DFT results

Crystal  Space group  Functional  Density [g/cm³]  Energy above competing phases [meV/atom]  Cohesive energy [eV/atom]
Mo3Sb2Te3  C2/m, no. 12  r2SCAN+rVV10  6.81  79  4.03